Computed values

4H-carborundum, magnesium-arsenic pair (Mg_Si–As_Si), 4H polytype, charge 0, spin 1/2, on the quasi-cubic site of Si and the quasi-cubic site of Si, about C1 symmetry, nucleus: C with 4 Si at 1.88 to 1.90 Å, 2.87 Å from the atom with the most spin, the lower in isotropic coupling's size of 2 such by HSE06 → ¹³C isotropic hyperfine parameter a_iso 16.6 MHz, dipolar ¹³C hyperfine coupling constant T (A∥ = a_iso + 2T) 6.76 MHz, integrated spin magnetization in the atom's Voronoi volume 0.061 electrons, s-orbital spin population in the atom's PAW sphere 0.004 electrons, p contribution to the site's PAW-sphere spin magnetisation 0.036 electrons
C (carbon) (Fd3̄m, cubic), palladium substitutional (Pd_C), charge +1, spin 1/2, about C3v symmetry, nucleus: C with 3 C at 1.48 to 1.51 Å and 1 Pd at 1.85 Å, 3.11 Å from the atom with the most spin, mean of 3 alike by PBEsol on HSE06 geometries → ¹³C isotropic hyperfine parameter a_iso 2.32 MHz, dipolar ¹³C hyperfine coupling constant T (A∥ = a_iso + 2T) 3.66 MHz, integrated spin magnetization in the atom's Voronoi volume 0.031 electrons